First-principles data

free-standing HfO$_2$ slab (parent phase: monoclinic P21/c, orientation: (001), cation layers: 6), 2×1 cell, bare, doped with 2 N for O and 1 O vacancy per 53 Å² cell, dopants in the outermost cation layer by r2SCAN on r2SCAN+rVV10 geometries (remark: not checked against measurements) → solution energy (taking up NH3 and giving off H2O) 2.697 eV per N, change on doping in the vacuum-level step (face near the dopants minus far face) -0.08 eV
isolated slab with 6 metal-atom layers built from bulk ferroelectric Pca21 Hf$_{0.5}$Zr$_{0.5}$O$_2$ in the (100) orientation, polar axis c, Hf and Zr in alternate planes, 1×2 cell, bare, doped with 2 N for O and 1 O vacancy per 51 Å² cell, dopants in the middle layers by one-shot HSE06 on r2SCAN+rVV10 orbitals and geometries (remark: not checked against measurements; the doped film is only metastable) → solution energy (taking up NH3 and giving off H2O) 3.021 eV per N